Simulation summary

Task: estimate the r2SCAN+U result for K3Fe(SO4)3 (R-3).
Answer: EFG V_zz (K) 1.78 ×10²¹ V/m², K quadrupolar asymmetry parameter η_Q 0.20, absolute value of eQV_zz/h at the potassium nucleus 2.59 MHz, highest K NQR frequency 1.31 MHz, EFG V_zz (S) -2.91 ×10²¹ V/m² and S quadrupolar asymmetry parameter η_Q 0.94

Task: estimate the r²SCAN result for face-centered cubic thallium.
Answer: elastic tensor component C11 31.9 GPa, elastic tensor component C12 32.9 GPa and elastic tensor component C44 7.9 GPa